Computed values

Within DD-r2SCANH with spin-orbit coupling, Cu$_{3}$LiS$_{2}$ in #4 is found to have a calculated band-gap energy of 1.44 eV.

ordered Zr$_{0.2}$Ti$_{0.8}$N in #166 was studied in PBE, where its total magnetic moment per atom equals 0.00 μ_B/atom.

GeNiSc in #62 was studied in PBE, where its density ρ equals 6.21 g/cm³, its energy relative to the most stable decomposition products equals -61 meV per atom, its cohesive energy of the solid equals 5.02 eV atom⁻¹ and its density of states at the Fermi level equals 0.48 per eV per atom.

CaCuFSn in #129 was studied in r2SCAN, where its calculated band-gap energy equals 0.00 eV.

Ti5AlSb2 in I4/mcm was studied in PBEsol+DMFT at 600 K with a fixed double counting, where its magnetic-ion contribution to the states at the poorer edge of the DMFT gap (0 if there is no gap or a wide band sets it) equals 0.0 %.

Cl$_{2}$CuRb in #205 was studied in r2SCAN, where its total magnetic moment per atom equals 0.00 μ_B/atom.

Within r2SCAN, Au$_{4}$In$_{6}$Rb in #187 is found to have a heat of formation of -0.33 eV atom⁻¹.

Within r2SCAN, CaMnN$_{2}$ in #166 is found to have a density ρ of 4.72 g/cm³ and a cohesive energy of the solid of 4.58 eV atom⁻¹.

Within HSE06, Ba$_{4}$O$_{11}$Sr$_{2}$Ta$_{2}$ in #87 is found to have a calculated direct gap E$_{g}$^dir of 3.49 eV, a density ρ of 6.63 g/cm³ and an energy relative to the most stable decomposition products of 58 meV per atom.

Within r2SCAN+U, Fe$_{2}$O$_{3}$ in #194 is found to have a heat of formation of -1.60 eV atom⁻¹. As measured, Fe2O3 (α, R-3c) has a formation enthalpy of -824.2 kJ/mol, or -1.708 eV/atom (298 K).

Within r2SCAN, MnNiP in #129 is found to have a density ρ of 6.55 g/cm³, an energy relative to the most stable decomposition products of 14 meV per atom, a cohesive energy of the solid of 4.38 eV atom⁻¹ and a density of states at the Fermi level of 0.45 per eV per atom.

ordered In$_{0.5}$Al$_{0.5}$S in #140 was studied in r2SCAN, where its average volume per atom equals 23.3 Å3/atom.

Within r2SCAN, CrCuTe$_{2}$ in #227 is found to have a total magnetic moment per atom of 0.78 μ_B/atom.

Mn$_{5}$Ni$_{3}$O$_{12}$ in #146 was studied in r2SCAN+U, where its largest atom-resolved magnetic moment equals 4.00 μB, its volume magnetization μ$_{0M}$ equals 0.66 T and its energy by which FM order is favored over the best competing order equals -41 meV per magnetic atom.

AgAs$_{3}$CrK$_{4}$ in #11 was studied in r2SCAN, where its average volume per atom equals 30.9 Å3/atom.

Within r2SCAN+D4, C$_{2}$Cl$_{4}$N$_{2}$S in #2 is found to have a heat of formation of 0.01 eV atom⁻¹.